Calculated properties

S1 Te1 W1 (space group Pm), two-dimensional structure, 2 layers by PBE+D3(BJ) => cleavage energy 0.58 J/m^2
graphite (C) (space group P63/mmc), two-dimensional structure, 2 layers by LDA (remark: doubtful: differences from other cells or methods may come from unequal k-meshes, smearings or other settings) => cleavage energy 0.17 J/m^2
6R-TaS2 (space group R3m), two-dimensional structure, 4 layers by PBE+D3(BJ) => cleavage energy 0.66 J/m^2
Hf1 S1 Se1 (space group P3m1), two-dimensional structure, 2 layers by PBE+D3(BJ) => cleavage energy 0.43 J/m^2
Sb3GaSe2Te4 (space group Cm), sheet, 2 layers by PBE+D3(BJ) => cleavage energy 0.45 J/m^2
Cl6 Ge1 Zn1 (space group C2), two-dimensional structure, 1 layer by rev-vdW-DF2 => cleavage energy 0.20 J/m^2
HfZrS4 (space group P2/m), sheet, 1 layer by r2SCAN+D3(BJ)-ATM => cleavage energy 0.26 J/m^2
Ga3Te2Se (space group Cm), sheet, 1 layer by PBE+D3(BJ) => cleavage energy 0.32 J/m^2